We ran r2SCAN+U shifted to the HSE06 gap on K2UBrCl6 in P1 and found that its onset of direct absorption at 10 per μm is 2.20 eV.
We ran r2SCAN + spin-orbit coupling on orthorhombic CaCoNi intermetallic in Imma and found that its magnetic anisotropy constant is 0.40 MJ/m³, its magnetic anisotropy energy is 0.12 meV per magnetic atom, its magnetic anisotropy field is 2.3 T, its magnetic hardness parameter is 1.62 and its bound on the energy product is 38 kJ/m³.
When S substituting for O in monoclinic O8P2W in C2/m (Wyckoff site 4i, x = 0.01, y = 0, z = 0.76) is calculated with r2SCAN+rVV10 with HSE06 band edges, the transition level above valence band (+1/0) is 1.32 eV and the transition level below conduction band (+1/0) is 2.28 eV.
We ran r2SCAN + spin-orbit coupling on tetragonal FePdPtAg intermetallic in P4mm and found that its orbital moments (spins along c, Fe) is 0.066 μB, its orbital moments (spins along c, Pt) is 0.096 μB, its orbital moments (spins along a, Fe) is 0.038 μB and its orbital moments (spins along a, Pd) is 0.034 μB.
We ran r2SCAN+rVV10 on amorphous Ga0.07Te0.78Se0.15 and found that its formation energy is 0.013 eV/atom.
We ran r2SCAN + spin-orbit coupling on hexagonal chromium arsenide Cr2As in P-62m and found that its magnetic anisotropy constant is 0.53 MJ/m³, its magnetic anisotropy energy is 0.076 meV per magnetic atom, its magnetic anisotropy field is 6.3 T, its magnetic hardness parameter is 3.85 and its bound on the energy product is 9 kJ/m³.
When SnS on BiTeI is calculated with r2SCAN+rVV10 with HSE06 band edges (remark: unreliable, as it has next to no gap; this method failed a lab check: barrier for holes), the hole barrier from the lower sheet into the upper is -1.160 eV.
When cubic Ir(100)/tetragonal Pb2ZrTiO6(110) [perovskite (100)] is calculated with r2SCAN+rVV10 with HSE06 band edges (remark: this method failed a lab check: a barrier's change between two metals on one substrate), the electron barrier is 1.31 eV.